Computed values

TASK predicts that missing O atom near the interface of a SiO2 film on GaN(1-100) (site in the amorphous SiO2 film, 3.9 Å off interface 1, CN = 2 (Si)) (remark: one site in one model; a metastable level in HSE06; the same calculation in HSE06 missed its lab check) has an energy of the +2/+1 transition level relative to the valence-band edge of GaN of 1.07 eV and an energy of the +1/0 transition level relative to the valence-band edge of GaN of 0.03 eV.

r2SCAN meta-GGA predicts that missing N atom near the interface of an Al2O3 film on GaN(0001) (0.9 Å deep in GaN, interface 2, N-face (000-1) GaN/Al2O3) (remark: one site in one model; one charge is only metastable; the same calculation in HSE06 missed its lab check) has an energy of the +1/0 transition level relative to the valence-band edge of GaN of 2.75 eV and an energy of the 0/-1 transition level relative to the valence-band edge of GaN of 3.21 eV.

TASK predicts that a V_N–H pair near the Si3N4/GaN heterointerface on the polar faces (3.9 Å deep in GaN, interface 1, Ga-face (0001) GaN/Si3N4) (remark: one site in one model; a metastable level in HSE06; the same calculation in HSE06 missed its lab check) has an energy of the +1/0 transition level relative to the valence-band edge of GaN of 1.32 eV.